hexagonal SrLa₂Ni₉In₆ [P6/mmm]
functional: DFT-r2SCAN
mean atomic volume: 18.1 Å3/atom

tetragonal Ba₂Nd₂Hg₂H [I4̄]
functional: r²SCAN+rVV10
bulk modulus B_0: 33 GPa